First-principles data

Calculations on Fm-3m KH(100) on R-3m Ba3Nb2O8(01-12) with r2SCAN+rVV10 with HSE06 band edges yield a valence offset (film less substrate) of 2.21 eV and a conduction offset (film less substrate) of 0.524 eV.
With r2SCAN+rVV10 with HSE06 band edges, we obtain for GdNbO4 (110) (C2/c) with a BeO (11-20) (P63mc) overlayer (remark: 4f levels left out) a valence offset (film less substrate) of -0.665 eV and a conduction offset (film less substrate) of 3.74 eV.
Calculations on P-43m Cu3VSe4(110) on P63/mmc LiO(11-20) with r2SCAN+rVV10 with HSE06 band edges yield a valence offset (film less substrate) of 1.66 eV and a conduction offset (film less substrate) of -1.01 eV.
Calculations on SnO2 (100) (P42/mnm) with a PtO2 (110) (Pnnm) overlayer with r2SCAN+rVV10 with HSE06 band edges yield a valence offset (film less substrate) of 0.830 eV and a conduction offset (film less substrate) of 0.0902 eV.
Calculations on I4/mmm Bi2O2Se(103) on Cmce Bi2TeO6(111) with r2SCAN+rVV10 with HSE06 band edges yield a valence offset (film less substrate) of 1.64 eV and a conduction offset (film less substrate) of -0.375 eV.
With r2SCAN+rVV10 with HSE06 band edges, we obtain for MoTe2 (0001) (P63/mmc) with a SrIn2P2 (0001) (P63/mmc) overlayer a valence offset (film less substrate) of 0.577 eV and a conduction offset (film less substrate) of 0.371 eV.
Calculations on La2O3 (0001) (P-3m1) with a Cu2MgSiS4 (110) (Pmn21) overlayer with r2SCAN+rVV10 with HSE06 band edges yield a valence offset (film less substrate) of 1.66 eV and a conduction offset (film less substrate) of -0.506 eV.
With r2SCAN+rVV10 with HSE06 band edges, we obtain for BiOBr (001) (P4/nmm) with an AgCuS (110) (Cmcm) overlayer, coincidence cell 2 a valence offset (film less substrate) of 2.83 eV and a conduction offset (film less substrate) of 1.16 eV.
With r2SCAN+rVV10 with HSE06 band edges, we obtain for Fm-3m SrO(100) on Pm-3m Sr3BiN(110), fit 2 a valence offset (film less substrate) of -3.24 eV and a conduction offset (film less substrate) of 0.814 eV.
With r2SCAN+rVV10 with HSE06 band edges, we obtain for Bi2Te3 (0001) (R-3m) with a Si3N4 (10-10) (P31c) overlayer a valence offset (film less substrate) of -1.59 eV and a conduction offset (film less substrate) of 4.29 eV.
With r2SCAN+rVV10 with HSE06 band edges, we obtain for MoTe2 (0001) (P63/mmc) with a MgO (100) (Fm-3m) overlayer a valence offset (film less substrate) of -1.24 eV and a conduction offset (film less substrate) of 4.24 eV.
With r2SCAN+rVV10 with HSE06 band edges, we obtain for SnO2 (100) (P42/mnm) with an YF3 (111) (Pnma) overlayer a valence offset (film less substrate) of -1.78 eV and a conduction offset (film less substrate) of 5.68 eV.
Calculations on CdTe (110) (F-43m) with a MoO3 (100) (Pnma) overlayer with r2SCAN+rVV10 with HSE06 band edges yield a valence offset (film less substrate) of -3.24 eV and a conduction offset (film less substrate) of -1.33 eV.
With r2SCAN+rVV10 with HSE06 band edges, we obtain for AgIn5Se8 (001) (P-42m) with an InGaAs2 (001) (P-4m2) [zincblende (100)] overlayer a valence offset (film less substrate) of 1.54 eV and a conduction offset (film less substrate) of 0.921 eV.
With r2SCAN+rVV10 with HSE06 band edges, we obtain for Immm Na2PtO2(001) on F-43m InSb(110) a valence offset (film less substrate) of -1.20 eV and a conduction offset (film less substrate) of 1.90 eV.
Calculations on Au2O3 (010) (Fdd2) with a SrBi2O4 (100) (C2/m) overlayer with r2SCAN+rVV10 with HSE06 band edges yield a valence offset (film less substrate) of -0.621 eV and a conduction offset (film less substrate) of 0.412 eV.
Calculations on Ge (110) (Fd-3m) with a Sb2S3 (100) (Pnma) overlayer with r2SCAN+rVV10 with HSE06 band edges yield a valence offset (film less substrate) of -1.53 eV and a conduction offset (film less substrate) of -0.413 eV.
Calculations on Fd-3m ZnAl2S4(110) on Fm-3m HfO2(110) with r2SCAN+rVV10 with HSE06 band edges yield a valence offset (film less substrate) of 1.26 eV and a conduction offset (film less substrate) of -0.760 eV.
Calculations on Si (110) (Fd-3m) with a K2PtS2 (013) (Immm) overlayer, coincidence cell 3 with r2SCAN+rVV10 with HSE06 band edges yield a valence offset (film less substrate) of -1.14 eV and a conduction offset (film less substrate) of 0.146 eV.
Calculations on AgBr (100) (Fm-3m) with a ZrO2 (001) (P42/nmc) overlayer with r2SCAN+rVV10 with HSE06 band edges yield a valence offset (film less substrate) of -2.93 eV and a conduction offset (film less substrate) of 0.815 eV.
Calculations on MoS2 (0001) (P63/mmc) with a BaNiO3 (10-10) (P63/mmc) overlayer with r2SCAN+rVV10 with HSE06 band edges yield a valence offset (film less substrate) of -0.117 eV and a conduction offset (film less substrate) of 1.63 eV.
Calculations on SrMg2N2 (0001) (P-3m1) with a PbTe (100) (Fm-3m) overlayer with r2SCAN+rVV10 with HSE06 band edges yield a valence offset (film less substrate) of 0.506 eV and a conduction offset (film less substrate) of -2.05 eV.
Calculations on CaSnO3 (10-14) (R-3) with a ZnSe (110) (F-43m) overlayer with r2SCAN+rVV10 with HSE06 band edges yield a valence offset (film less substrate) of 2.19 eV and a conduction offset (film less substrate) of -0.274 eV.
With r2SCAN+rVV10 with HSE06 band edges, we obtain for BiVO4 (010) (C2/c) with a NdRhO3 (100) (Pnma) overlayer (remark: 4f levels left out) a valence offset (film less substrate) of 1.16 eV and a conduction offset (film less substrate) of 0.280 eV.